Task: estimate the DFT-PBE result for Pb2HfTiO6 (space group P4mm) (-0.75% biaxial strain in the (100) plane) (remark: without LO-TO splitting).
Answer: maximum zone-center phonon frequency (no LO-TO splitting) 754 cm⁻¹

Q: What does MACE-MPA-0 (machine-learned potential) give for Sn₂CuAg₅ (space group Pmm2)?
A: The lowest q = 0 optical phonon frequency ν_opt (minus sign if imaginary) is 46.32 cm⁻¹.

Q: What does DFT-PBE give for a freestanding sheet of CuAuO₄F₂?
A: The E_vac − E_VBM is 7.01 eV.

Task: estimate the HSE06@PBE result for AlGa₂BN₄ (space group Pm).
Answer: calculated direct gap Eg,dir 4.030 eV

Q: What does PET-OMat-S (machine-learned potential) give for AgNiCu₂ (space group F-43m)?
A: The enthalpy of formation is 0.16 eV per atom.

Q: What does PET-OMat-S (machine-learned potential) give for HfGe2NbO8 (space group C222) (-1.2% uniaxial strain along [010])?
A: The V/N is 12.7 Å3/atom.

Q: What does DFT-PBEsol give for ordered Hg₀.₈Zn₀.₂Se (space group R3m) (-1% biaxial strain in the (0001) plane)?
A: The lattice strain perpendicular to the (0001) planes is 0.874 %.

Q: What does MACE-MPA-0 (machine-learned potential) give for CuAgEu₂Sb₂ (space group P-6m2)?
A: The single-crystal elastic constant C44 is 29.40 GPa, the Poisson's ratio (Hill) is 0.283, the longitudinal acoustic velocity (polycrystalline average) is 3.369 km s⁻¹, the polycrystalline transverse sound velocity is 1.854 km s⁻¹ and the elastic-constant Debye temperature TD is 207.7 K.